DFT results

product adduct in the gas-phase ligand-exchange reaction of IrF6 with AlCl3 to give IrClF5 and AlCl2F, quartet spin state by ωB97X-D3(BJ) => entropy minus the summed entropies of the isolated reactants, all at 1 bar and 298 K -139.4 J/(mol K), d(F–Al) of the shorter extra bond linking the two reactants 1.81 Å, bond order (Mayer) of the shorter extra fluorine–aluminum bond joining the two reactants 0.66, fluorine–aluminum interatomic distance (longer additional reactant–reactant bond) 1.86 Å, MBO(F–Al) for the longer additional inter-reactant bond 0.60, internuclear distance R(F–Cl) of the additional bond between the two reactant fragments 4.02 Å
reactant-side complex (gas-phase ligand exchange, WOCl4 + BH3 → WH(O)Cl3 + BH2Cl), multiplicity: singlet by ωB97X-D3(BJ) => entropy minus the summed entropies of the isolated reactants, all at 1 bar and 298 K -151.0 J/(mol K), internuclear distance R(W–B) of the additional bond between the two reactant fragments 2.44 Å, W-B Mayer bond order (extra bond between the reactants) 0.29, internuclear distance R(O–B) of the additional bond between the two reactant fragments 1.52 Å, O-B Mayer bond order (extra bond between the reactants) 0.66, q_Hirshfeld (first reactant fragment) 0.12 e
reactant complex of the gas-phase reaction Si(CH3)2(N(CH3)2)2 + HOSiH2OSiH2OH → Si(CH3)2(N(CH3)2)(OSiH2OSiH2OH) + HN(CH3)2, singlet; path: proton relay through the neighboring OH; second reactant: a molecular model of a pair of neighbouring silanols; surface modeled: silica by ωB97X-D3(BJ) => entropy minus the summed entropies of the isolated reactants, all at 1 bar and 298 K -215.4 J/(mol K), q_Hirshfeld (first reactant fragment) 0.24 e
product adduct in the gas-phase ligand-exchange reaction of TaF5 with Zn(C2H5)2 to give Ta(C2H5)F4 and Zn(C2H5)F, multiplicity: singlet by ωB97X-D3(BJ) => entropy minus the summed entropies of the isolated reactants, all at 1 bar and 298 K -163.0 J/(mol K), d(F–Zn) of the shorter extra bond linking the two reactants 2.11 Å, bond order (Mayer) of the shorter extra fluorine–zinc bond joining the two reactants 0.24, fluorine–zinc interatomic distance (longer additional reactant–reactant bond) 2.21 Å, MBO(F–Zn) for the longer additional inter-reactant bond 0.18, q_Hirshfeld (first reactant fragment) -0.26 e